Simulation summary

Within r2SCAN+rVV10, a-In24.4Sn9.2Ga4.6O61.8 (remark: a learned potential made the glass) is found to have a harmonic heat capacity at 100 K of 0.165 J/g·K, a harmonic heat capacity at 150 K of 0.241 J/g·K, a harmonic heat capacity at 200 K of 0.299 J/g·K, a harmonic heat capacity at 250 K of 0.342 J/g·K, a harmonic heat capacity at 300 K of 0.373 J/g·K and a harmonic heat capacity at 400 K of 0.412 J/g·K.